Calculated properties

Calculations on Zr2AgAl2 intermetallic in P4/mbm with r2SCAN meta-GGA yield a bulk modulus of 114 GPa.
With r2SCAN meta-GGA, we obtain for Sr2CaAu4Zn3 in P-4m2 an unscreened Drude plasma energy of 4.14 eV, a minimum Drude plasma frequency over polarization directions of 3.55 eV, an energy of the lowest-lying plasmon of 8.78 eV, a plasmonic FOM (−Re ε/Im ε) at 633 nm of 0.82, a solar absorptance αs (opaque) of 29 % and a visible light transmission (VLT) through a 10 nm film of 35 %.
Calculations on La6SbAs2Se3 in C2/m with r2SCAN+rVV10 yield a mean energy of the filled antimony 5p states measured from the Fermi level of -2.37 eV, an As 4s orbital occupancy per atom of 1.5, a mean energy of the filled arsenic 4s states measured from the Fermi level of -10.59 eV, an As 4p orbital occupancy per atom of 3.8, a mean energy of the filled arsenic 4p states measured from the Fermi level of -2.62 eV and a Se 4p orbital occupancy per atom of 4.5.
Calculations on Sm2MgGe2 (samarium magnesium germanide) in P4/mbm with r2SCAN meta-GGA yield an interband imaginary permittivity ε″ at 0.5 eV of 15, an interband imaginary permittivity ε″ at 0.75 eV of 19, an interband imaginary permittivity ε″ at 1 eV of 15, an interband imaginary permittivity ε″ at 1.25 eV of 14, an interband imaginary permittivity ε″ at 1.5 eV of 17 and an interband imaginary permittivity ε″ at 2 eV of 18.